crystal  space group  case  method  remark  result
aqueous [Sc(NO3)(OH)(H2O)4]⁺  -  distorted pentagonal bipyramidal, singlet, ligand bound by 2 O; ligand, in any protonation state: nitrate  ωB97M-V/SMD//B3LYP-D4 with no outer waters  -  Sc IAO atomic charge 1.40 e; IAO-derived net charge of bound NO3 -0.65 e; mean IAO partial charge on the H₂O ligands 0.18 e; sum of IAO atomic charges over the OH ligand -0.47 e; IAO charge on the most positive H 0.441 e
amorphous oxide of In and Ga in the atomic ratio 1:1  -  O atom (neighbours Ga at 1.85 Å (which has 4 O), In at 2.00 Å (5 O), In at 2.03 Å (5 O); 2.68 Å from the defect) at an O vacancy holding one H (charge +1; as H on metal; the missing O was bonded to 3 In and 1 Ga; nearest metals Ga at 1.9 Å, In at 2.3 Å, In at 2.6 Å, In at 2.7 Å and Ga at 3.6 Å)  r²SCAN  not checked against measurements; a learned potential made the glass; without the cell's charged background, about 0.2 eV higher per unit of positive charge; with the core hole its sign may differ  O 1s BE shift (initial state only) vs. mean O BE of the defect-free film 0.28 eV; initial-state chemical shift of the O 1s XPS binding energy from the same atom's defect-free value 0.55 eV
monoclinic zirconia  P21/c, monoclinic  Ga_Zr–Si_Zr center, lowest formation energy configuration for each q  DD-r2SCAN  not checked against measurements  lowest diagonal component of the elastic dipole tensor in its principal axes, for charge state -1 and a Fermi level at the valence band edge (positive if it swells the crystal) -16.9 eV; intermediate principal double-force moment of the defect (elastic dipole, positive = expansive), charge -1, Fermi level at the top of the valence band -4.5 eV; largest elastic dipole eigenvalue at charge -1, Fermi energy at the valence-band maximum (positive if the lattice expands) 7.5 eV
rhombohedral perovskite lanthanum aluminate  -  B_La defect, each chemical potential set to the energy per atom of the pure element  rev-vdW-DF2 with HSE06 band edges  a lower state may be missing; not checked against measurements  defect formation energy at mid-gap 6.03 eV; most stable charge state with the Fermi level at midgap 0.00 e